{"formula": "InGaZnO4", "sg": "P2/m", "case": "Si-on-Ga substitution, Ga and Zn ordered in rows, charge +1, atom: Ga with 5 O at 1.87 to 2.09 Å, 3.3 Å from the defect", "xc": "r2SCAN", "Bader charge of Ga (ground state) [e]": 1.93, "change in the Bader charge of Ga (from the perfect crystal) [e]": 0.00}
{"formula": "GaN", "case": "antisite N on the Ga sublattice, charge 0, atom: Ga with 4 N at 1.84 to 1.97 Å, 3.4 Å from the defect", "xc": "r2SCAN", "Bader charge of Ga (ground state) [e]": 1.62, "change in the Bader charge of Ga (from the perfect crystal) [e]": 0.01}
{"formula": "monoclinic Ga2O3", "case": "Ga interstitial, net charge +1 e", "xc": "r2SCAN", "Bader charge of Ga (one atom 0.0 Å from the defect's centre) [e]": 1.41, "Bader charge of O (mean over 4 atoms 2.0 Å from the defect's centre) [e]": -1.30, "Bader charge of Ga (one atom 2.3 Å from the defect's centre) [e]": 1.29, "Bader charge of Ga (one atom 2.7 Å from the defect's centre) [e]": 1.88, "Bader charge of Ga (mean over 2 atoms 2.9 Å from the defect's centre) [e]": 1.90, "Bader charge of O (one atom 3.1 Å from the defect's centre) [e]": -1.29}